Calculated properties

| Formula | Space group | System | Theory | Remark | Result | observed |
|---|---|---|---|---|---|---|
| Pt$_{6}$CrY | P4/mmm, #123 | Pd at the Pt position (Pd$_{\mathrm{Pt}}$) (next to 8 Pt and 4 Y), site fraction 1/24 | GGA-PBEsol | - | mean density of states in a window of roughly ±0.4 eV centred on E$_{F}$ 0.942 states/eV per atom; spin polarization near the Fermi level 44.72 %; total spin magnetic moment of the cell 8.811 μ_B; maximum atom-resolved spin moment 2.549 μ_B | - |
| SrBaNaO$_{6}$I | F-43m, #216 | - | DFT-LDA | - | atomic volume 13 Å^3/atom | - |
| W2SeTe3 | P2/m | sheet, 2 layers | r²SCAN | - | ionization energy 4.6 eV | - |
| chalcopyrite ZnGeAs$_{2}$ | I-42d, #122 | - | GW (G₀W₀@HSE06) | - | computed largest gap near E$_{F}$ 1.242 eV; computed HOMO-LUMO gap 1.242 eV | band gap 1.15 eV (chalcopyrite, 300 K) |
| TaBi$_{2}$NaO$_{6}$ | R3, #146 | neutral vacancy on the Ta sublattice (V$_{\mathrm{Ta}}$), 40-atom supercell, referenced to the pure elements | DFT-LDA | doubtful: it includes the strain energy of another functional's geometry | E$_{f}$ 13.6 eV | - |
| Ga$_{3}$PdPt$_{4}$Sr$_{2}$ | P-4m2, #115 | neutral vacancy on the Pt sublattice (V$_{\mathrm{Pt}}$) (site 3 of 3), cell size N$_{atoms}$ = 30 | r²SCAN | - | mean radial displacement of the defect's first coordination shell (positive outward) -0.227 Å; maximum host-atom displacement Δr$_{max}$ 0.720 Å | - |
| Zr$_{6}$HfSc | Amm2, #38 | Nb at the Hf position (Nb$_{\mathrm{Hf}}$), site fraction 1/4 | v2-sregTM | - | mean density of states in a window of roughly ±0.4 eV centred on E$_{F}$ 1.002 states/eV per atom | - |
| W$_{2}$NdKO$_{8}$ | C2/m, #12 | neutral vacancy on the O sublattice (V$_{\mathrm{O}}$) (site 4 of 5), cell size N$_{atoms}$ = 24 | r²SCAN | doubtful: the cell isn't fully relaxed | computed largest gap near E$_{F}$ 1.088 eV; computed HOMO-LUMO gap 0.324 eV | - |
| LiO$_{2}$Cl | P4$_{2}$/ncm, #138 | - | r²SCAN | - | CBM effective mass 1.01 m_e | - |
| CuPdMg$_{3}$ | Cmcm, #63 | neutral vacancy on the Mg sublattice (V$_{\mathrm{Mg}}$) (site 3 of 3), 30-atom supercell, referenced to the pure elements | SevenNet-l3i5 (machine-learned potential) | - | E$_{f}$ 1.2 eV | - |
| BaPt2As2 | I4/mmm | neutral Pt vacancy, 25-atom cell | BEEF-vdW | - | mean density of states in a window of roughly ±0.4 eV centred on E$_{F}$ 0.421 states/eV per atom | - |
| hexagonal La$_{2}$O$_{3}$ | - | Si at the O position (Si$_{\mathrm{O}}$) (6-fold site), with 11.1% silicon | PBEsol+SOC | - | total spin magnetic moment of the cell 1.995 μ_B; maximum atom-resolved spin moment 0.445 μ_B; max. abs. orbital moment on a single atom 0.010 μ_B | - |
| Pd | Fm-3m, #225 | substitutional Sb impurity (Sb$_{\mathrm{Pd}}$), site fraction 1/27 | HSE | - | mean density of states in a window of roughly ±0.4 eV centred on E$_{F}$ 1.153 states/eV per atom | - |
| AlZnSc$_{2}$ | P4/mmm, #123 | - | SCAN | - | mean density of states in a window of roughly ±0.4 eV centred on E$_{F}$ 0.567 states/eV per atom | - |
| Hf6HgBi2 | P-62m | - | r²SCAN+rVV10 | - | formation energy per atom -0.2 eV per atom | - |
| RuRh8 | I4/mmm | (100) surface, 16.0 Å film | GGA-PBEsol | - | mean density of states in a window of roughly ±0.2 eV centred on E$_{F}$ 1.302 states/eV per atom | - |
| Co3AuSn2 | P-3m1 | (10-10) surface, 7.5 Å film | HSE | - | mean density of states in a window of roughly ±0.2 eV centred on E$_{F}$ 0.190 states/eV per atom; spin polarization near the Fermi level 36.57 %; maximum atom-resolved spin moment 2.308 μ_B | - |
| ordered AlP$_{0.5}$As$_{0.5}$ (100) surface | Pca2$_{1}$, #29 | thickness t = 13.6 Å | r²SCAN | - | surface energy γ 0.7 J m-2 | - |
| MnFe2Ni2 | R-3m | (0001) surface, 8.0 Å film | HISS | doubtful: the cells may be in different spin or electronic states, so their differences needn't come from the stated change | mean density of states in a window of roughly ±0.2 eV centred on E$_{F}$ 0.171 states/eV per atom; spin polarization near the Fermi level 47.70 % | - |
| Hf4MoC3N2 | R-3m | neutral C vacancy (next to 3 Hf and 3 Mo), 30-atom cell | r²SCAN | - | mean density of states in a window of roughly ±0.4 eV centred on E$_{F}$ 0.247 states/eV per atom | - |
| TaW5Mo4 | P4/mmm | (110) surface, 6.7 Å film | r²SCAN+rVV10+SOC | - | electron work function 4.9 eV | - |
| Co3PtAl4 | P4/mmm | Ni substituting for Co (site 3 of 3), 1 in 12 | SOGGA | - | mean density of states in a window of roughly ±0.4 eV centred on E$_{F}$ 0.508 states/eV per atom | - |
| Rh$_{6}$VTi$_{5}$ | Immm, #71 | - | r²SCAN | - | atomic volume 14 Å^3/atom | - |
| Zn$_{5}$MnHf$_{6}$ | Immm, #71 | - | GGA-PBEsol | - | θ$_{D}$^el 281.2 K | - |